| crystal | symmetry | theory | birefringence Δn | refraction index |
|---|---|---|---|---|
| NaSbTe2 | R-3m | r2SCAN, of the electrons alone | 1.357 | 3.766 |